triclinic KAg₂BiS₃ in No. 2, V_Bi (q = 0) defect
functional: r2SCAN+rVV10
net magnetic moment of the vacancy supercell relative to the pristine supercell: 1 Bohr magnetons

HfZr3N2 in P-3m1, neutral N vacancy
functional: DFT-r2SCAN
net magnetic moment of the vacancy supercell relative to the pristine supercell: -1.67 Bohr magnetons

orthorhombic La₃Ag₄Al₄ in No. 71, V_La (q = 0) defect
functional: DFT-r2SCAN
net magnetic moment of the vacancy supercell relative to the pristine supercell: 0.00 Bohr magnetons

monoclinic PdGeTe₄ in No. 10, V_Ge (q = 0) defect
functional: r2SCAN+rVV10
net magnetic moment of the vacancy supercell relative to the pristine supercell: 0.00 Bohr magnetons

hexagonal Ta₄AlC₃ in No. 194, V_C (q = 0) defect
functional: DFT-r2SCAN
net magnetic moment of the vacancy supercell relative to the pristine supercell: 0.00 Bohr magnetons

rhombohedral KPrO₂ in No. 166, V_O (q = 0) defect
functional: DFT-r2SCAN
remark: 4f moments left out
net magnetic moment of the vacancy supercell relative to the pristine supercell: 0.00 Bohr magnetons

pyrochlore bismuth platinate, V_O (q = 0) defect
functional: DFT-r2SCAN
net magnetic moment of the vacancy supercell relative to the pristine supercell: 0.00 Bohr magnetons

monoclinic Ca₂NdNbO₆ in No. 7, V_O (q = 0) defect
functional: DFT-HSE06
remark: 4f moments left out
net magnetic moment of the vacancy supercell relative to the pristine supercell: 0.00 Bohr magnetons

orthorhombic ZrPdSi in No. 62, V_Pd (q = 0) defect
functional: DFT-r2SCAN
net magnetic moment of the vacancy supercell relative to the pristine supercell: 0.00 Bohr magnetons

hexagonal MnPdGe in No. 189, V_Mn (q = 0) defect
functional: DFT-r2SCAN
net magnetic moment of the vacancy supercell relative to the pristine supercell: -2.68 Bohr magnetons

SrCaAl4O8 in Imm2, neutral Al vacancy
functional: DFT-r2SCAN
net magnetic moment of the vacancy supercell relative to the pristine supercell: 1 Bohr magnetons

cubic sodium molybdate in No. 227, V_Mo (q = 0) defect
functional: DFT-r2SCAN
net magnetic moment of the vacancy supercell relative to the pristine supercell: 0.00 Bohr magnetons

cubic ordered Cd₀.₇₅Zn₀.₂₅S in No. 215, V_S (q = 0) defect
functional: DFT-HSE06
net magnetic moment of the vacancy supercell relative to the pristine supercell: 0.00 Bohr magnetons

orthorhombic CdAsP in No. 24, V_Cd (q = 0) defect
functional: DFT-r2SCAN
net magnetic moment of the vacancy supercell relative to the pristine supercell: 0.40 Bohr magnetons

monoclinic Zn₂HfO₄ in No. 12, V_O (q = 0) defect
functional: DFT-r2SCAN
net magnetic moment of the vacancy supercell relative to the pristine supercell: 0.00 Bohr magnetons

LaRhZn in Pnma, neutral La vacancy
functional: DFT-r2SCAN
net magnetic moment of the vacancy supercell relative to the pristine supercell: 0.00 Bohr magnetons

RbTlHfSe3 in P21/m, neutral Se vacancy
functional: r2SCAN+rVV10
net magnetic moment of the vacancy supercell relative to the pristine supercell: 0.96 Bohr magnetons

triclinic Cu₄P₃Se₄ in No. 2, V_Cu (q = 0) defect
functional: DFT-r2SCAN
net magnetic moment of the vacancy supercell relative to the pristine supercell: 0.00 Bohr magnetons

hexagonal Zr₂SnN in No. 194, V_N (q = 0) defect
functional: DFT-r2SCAN
net magnetic moment of the vacancy supercell relative to the pristine supercell: 0.00 Bohr magnetons

orthorhombic KCu₂NbS₄ in No. 40, V_Cu (q = 0) defect
functional: DFT-r2SCAN
net magnetic moment of the vacancy supercell relative to the pristine supercell: 0.00 Bohr magnetons

rhombohedral GaSiTe in No. 166, V_Te (q = 0) defect
functional: DFT-r2SCAN
net magnetic moment of the vacancy supercell relative to the pristine supercell: 0.00 Bohr magnetons

orthorhombic calcium hafnate in No. 62, V_O (q = 0) defect
functional: DFT-r2SCAN
net magnetic moment of the vacancy supercell relative to the pristine supercell: 0.00 Bohr magnetons

cubic Fe₉Co₇ in No. 221, V_Co (q = 0) defect
functional: DFT-r2SCAN
net magnetic moment of the vacancy supercell relative to the pristine supercell: -2.49 Bohr magnetons

tetragonal TlAg₂AlTe₄ in No. 82, V_Te (q = 0) defect
functional: r2SCAN+rVV10
net magnetic moment of the vacancy supercell relative to the pristine supercell: 0.00 Bohr magnetons

cubic La₄Zn₂N in No. 227, V_N (q = 0) defect
functional: DFT-r2SCAN
net magnetic moment of the vacancy supercell relative to the pristine supercell: -0.52 Bohr magnetons

rhombohedral CdInSbTe in No. 160, V_Te (q = 0) defect
functional: r2SCAN+rVV10
net magnetic moment of the vacancy supercell relative to the pristine supercell: 0.00 Bohr magnetons

tetragonal ordered Cd₀.₅Zn₀.₅Te in No. 122, V_Te (q = 0) defect
functional: r2SCANh
net magnetic moment of the vacancy supercell relative to the pristine supercell: 0.00 Bohr magnetons

cubic PaOs in No. 221, V_Os (q = 0) defect
functional: DFT-r2SCAN
net magnetic moment of the vacancy supercell relative to the pristine supercell: 0.00 Bohr magnetons

NiTiTeO6 in P42nm, neutral O vacancy
functional: r2SCAN+U
net magnetic moment of the vacancy supercell relative to the pristine supercell: 0.00 Bohr magnetons

Ba3Zn6Si4TeO20 in C2/m, neutral Zn vacancy
functional: DFT-r2SCAN
remark: unsure
net magnetic moment of the vacancy supercell relative to the pristine supercell: 0.00 Bohr magnetons

In2MoO6 in P321, neutral O vacancy
functional: DFT-r2SCAN
remark: unsure
net magnetic moment of the vacancy supercell relative to the pristine supercell: 0.00 Bohr magnetons

tetragonal Bi₃O₂Se₃ in No. 139, V_Bi (q = 0) defect
functional: r2SCAN+rVV10
remark: unsure
net magnetic moment of the vacancy supercell relative to the pristine supercell: 0.00 Bohr magnetons